First-principles data

When Y6C3OS2 (C2/m) is calculated with DFT-r2SCAN, the elastic constant (C44) is 90.8 GPa, the elastic constant (C55) is 83.8 GPa, the elastic constant (C66) is 66.1 GPa, the elastic constant (C15) is 10.9 GPa, the elastic constant (C25) is -1.3 GPa and the elastic constant (C35) is -3.1 GPa.

When Hf2Mn3Al (R-3m, #166) is calculated with DFT-r2SCAN, the elastic constant (C11) is 216 GPa, the elastic constant (C12) is 31.6 GPa, the elastic constant (C13) is 35.5 GPa, the elastic constant (C33) is 235 GPa, the elastic constant (C44) is 82.7 GPa and the elastic constant (C14) is 6.9 GPa.

When La4RuSn3 (Pmm2, #25) is calculated with DFT-r2SCAN, the elastic constant (C44) is 25.8 GPa, the elastic constant (C55) is 21.9 GPa and the elastic constant (C66) is 41.6 GPa.

When Y6Ga2O (P21/c, #14) is calculated with DFT-r2SCAN, the elastic constant (C11) is 112 GPa, the elastic constant (C12) is 43.5 GPa, the elastic constant (C13) is 40.0 GPa, the elastic constant (C22) is 89.5 GPa, the elastic constant (C23) is 48.1 GPa and the elastic constant (C33) is 110 GPa.

We ran DFT-r2SCAN on Cs2TeOF4 (Cmcm) and found that its elastic constant (C44) is 5.1 GPa, its elastic constant (C55) is 19.4 GPa and its elastic constant (C66) is 9.2 GPa.

We ran r²SCAN+rVV10 on La6BiAs3Te2 (C2/m, #12) and found that its elastic constant (C11) is 148 GPa, its elastic constant (C12) is 21.4 GPa, its elastic constant (C13) is 26.6 GPa, its elastic constant (C22) is 112 GPa, its elastic constant (C23) is 61.9 GPa and its elastic constant (C33) is 106 GPa.

When NbCl4 (C2/m, #12) is calculated with r²SCAN+rVV10, the elastic constant (C46) is 1.1 GPa.

When AgGe2SiAs4 (Fmm2) is calculated with DFT-r2SCAN, the elastic constant (C44) is 35.9 GPa, the elastic constant (C55) is 35.8 GPa and the elastic constant (C66) is 25.4 GPa.